SiMe3Cl adsorbed on fluorinated α-Al2O3(1-102), with 8.2 terminal F and 8.2 bridging F per nm², 0.82 intact molecules per nm² by r²SCAN+rVV10 (remark: the surface is metastable, as it has a lower form; a bond of the surface opens) -> shortest bond from adsorbate Cl to surface Al 2.29 Å, largest change in Si-Cl bond length on adsorption 0.150 Å, largest change in Si-C bond length on adsorption -0.026 Å